DFT-r2SCAN predicts that Al₃CuRu₂ (space group Amm2, no. 38) has a volumetric mass density of 7.114 g/cm³, an average nearest-neighbor distance ⟨dNN⟩ of 2.486 Å, an a of 3.235 Å, a lattice constant b of 4.025 Å, a c lattice constant of 12.43 Å and a mean bond length between the Ru site and its 12 nearest neighbours of 2.725 Å.